wurtzite-type AlN with indium substituted on 16.7% and yttrium on 16.7% of the cation sites, stress-free, one Al32In8Y8N48 SQS, most favourable unconstrained ferroelectric reversal path identified in a cell of 48 f.u. | DFT-PBEsol (remark: not checked against measurements) | switching barrier 66.3 meV per formula unit
non-crystalline In–Ga–Zn oxide with [In]:[Ga]:[Zn] = 2:3:1, Ga atom (neighbours O at 1.80, 1.89 and 1.92 Å; H at 1.59 and 2.01 Å; nearest metal Ga at 2.91 Å; 1.59 Å from the defect) at an O vacancy holding two H (charge 0; as two H on metals; the missing O was bonded to 2 In and 1 Ga; nearest metals Ga at 1.8 Å, In at 2.1 Å, In at 2.5 Å, Ga at 3.0 Å and Zn at 3.0 Å) | r2SCAN ΔSCF (remark: not checked against measurements; a learned potential made the glass) | core-level Ga 2p binding-energy shift (relative to its element's mean in the defect-free film) 0.10 eV
reaction SiHCl3* → SiHCl2* + Cl* on Ni/Si-terminated NiSi(111) precovered with 1.9 (EtCp) per nm², cell cross-section 1.54 nm^2 | optB88-vdW//rev-vdW-DF2 (remark: the same calculation in rev-vdW-DF2 missed its lab check on clean surfaces' barriers; the layer rearranges into a higher form than its reference, and a lower one may exist) | activation barrier from the adsorbed reactant 1.09 eV | reverse activation barrier from the separately adsorbed products 2.58 eV | energy of the transition state relative to the gas-phase reactant 0.40 eV
amorphous HfO2 with a surface OH density of 6.7 nm⁻², band of the bend of OH bonded to two Hf (the 4th highest in wavenumber of 4 such; one mode per cell) at the reacting site before the step O-H* + HfCl4 → O-HfCl3* + HCl, supercell cross-section 1.2 nm² | DFT-PBEsol (remark: such values missed their lab check in r2SCAN+rVV10; one small patch, and a learned potential made the glass; less sure, as it couples to atoms that were held) | harmonic wavenumber 450 cm-1
zinc blende ZnS in F-43m, #216, Mg_Zn | DFT-HSE06 | distance from the Mg atom to its nearest neighbour, S (charge 0) 2.38 Å | displacement of the Mg atom from the lattice site (charge 0) 0.01 Å
amorphous In-Ga oxide (In:Ga = 1:2), Ga atom (bonded to 4 O at 1.81 to 1.90 Å) (the higher in coupling of 2 such), defect-free, quenched sample 6 | DFT-r2SCAN (remark: such values missed their lab check; a learned potential made the glass) | quadrupole coupling C_Q of ⁷¹Ga -14.9 MHz | field-gradient asymmetry η 0.28
amorphous In-Ga-O with In:Ga = 2:1, nearest metal to an H on metal at an O vacancy holding two H (charge +2) | r2SCAN ΔSCF (remark: not checked against measurements; a learned potential made the glass; without the cell's charged background, about 0.2 eV higher per unit of positive charge; some sites include a lasting rearrangement of the glass) | core-level Ga 2p binding-energy shift (relative to its element's mean in the defect-free film, mean over 5 sites where that is Ga) 0.31 eV | core-level Ga 2p binding-energy shift (relative to its element's mean in the defect-free film, lowest of 5 sites where that is Ga) -0.01 eV | core-level Ga 2p binding-energy shift (relative to its element's mean in the defect-free film, highest of 5 sites where that is Ga) 0.59 eV
H_Si in MoSi2(112) (tetragonal phase, Si termination, depth 0.5 Å), side-of-vacancy site for H, vacancy formation energy included | r2SCAN+rVV10 on rescaled rev-vdW-DF2 geometries (remark: the same calculation in rev-vdW-DF2 missed its lab check on pure metals) | substitution energy (H taken from gaseous ½ H2, Si returned to solid Si) 0.76 eV | segregation energy (from the like site 4.4 Å deep, negative if this site is favored) -1.67 eV
gas-phase Nb(N(CH3)2)5 + CH3 -> Nb(CH3NCH2)(N(CH3)2)4 + CH4 | ωB97X-D3(BJ) | Hirshfeld charge on the Nb in the first product 0.71 e | C-H distance (new bond in the second product) 1.10 Å | C-H Mayer bond order (new bond in the second product) 1.00 | Hirshfeld charge on the C in the second product -0.17 e
HfF4 surface with (100) orientation, ligand transfer F* + HBr → Br* + HF, which hands Br to a top Hf atom (originally bonded to 6 F), 1.52 nm^2 surface supercell | HSE06-D3(BJ)//r2SCAN+rVV10 (remark: r2SCAN+rVV10 missed its lab check on barriers; a lower path may exist; a more strongly bound state lies off this path) | overall barrier (largest rise from any state to a later one, desorption included) 0.72 eV
β-Si3N4(0001) with respective NH2 and NH surface densities of 6.0 and 6.0 nm⁻², reaction N-Ti(NH2)2(NMe2)* + NH3 → N-Ti(NH2)3* + HNMe2 (co-reactant's ligand exchange; following N-H* + Ti(NMe2)4 → N-Ti(NMe2)3* + HNMe2 and then N-Ti(NMe2)3* + NH3 → N-Ti(NH2)(NMe2)2* + HNMe2 and then N-Ti(NH2)(NMe2)2* + NH3 → N-Ti(NH2)2(NMe2)* + HNMe2; the grafted Ti is bonded to one NH of the surface), slab area 1.50 nm² per cell | HSE06-D3(BJ)//r2SCAN+rVV10 with a ωB97M-V cluster correction (remark: not checked against measurements) | adsorption energy before reaction (negative if bound) -0.50 eV | reaction energy (from the separated reactants to the separated products) 0.24 eV | reaction energy (from the separated reactants to the adsorbed products, before desorption) 0.13 eV | desorption energy of the gaseous product 0.11 eV
rhombohedral BTO, La_Ba | DFT-HSE06 (remark: not converged with the cell's size; less sure for a partly filled d or f shell; the host's gap is unsure; this method missed its lab check) | transition level above valence band (+1/0) 3.67 eV | transition level below conduction band (+1/0) 0.49 eV
zero-bias MIM junction of FE ZrO2(111) (Pca2_1) with Ru(0001) on both sides, 6 cation planes thick, hcp Ru strained to fit the film, abrupt single-domain model, polarization counted from cubic fluorite, with 1/2 O added for each outermost cation at its top interface, at the bottom electrode | r2SCAN+rVV10 (remark: this method missed its lab check; includes any change in the interface's bonding) | change in the electron barrier on polarization switching (pointing away from the electrode minus toward it) -0.21 eV | effective screening length -0.027 Å
diamond cubic Si in Fd-3m, C on Si's site next to interstitial N, net spin 1 μB at charge 0 and 0 μB at charge -1 | DFT-HSE06 (remark: such energies were too low in their lab check) | vertical photoionization energy (electron release from charge -1) 0.33 eV | vertical emission energy if radiative (hole capture at charge -1) 0.81 eV | vertical photoionization energy (hole release from charge 0) 1.14 eV
amorphous In-Zn-O with In:Zn = 1:5, Zn atom (bonded to 4 O; 3.32 Å from the defect) at an O vacancy holding one H (charge -1; as H on metal; the missing O was bonded to 2 In and 2 Zn; nearest metals Zn at 1.8 Å, Zn at 2.0 Å, In at 2.3 Å, In at 2.7 Å and Zn at 3.4 Å) | HSE06 on r2SCAN geometries (remark: such values missed their lab check; a learned potential made the glass; it may ionize in a larger cell; metals trap two of the electrons, and in HSE06 such forms are almost never as stable as charge +1) | quadrupole coupling C_Q of ⁶⁷Zn 31.0 MHz
2H-aluminum nitride, Re_Al, charge -1, spin 5/2, about C3v symmetry, nucleus: Re with 4 N at 2.09 to 2.15 Å, part of the defect and with the most spin | DD-PBE0 on HSE06 geometries | net spin on the atom (in its Voronoi cell) 3.434 electrons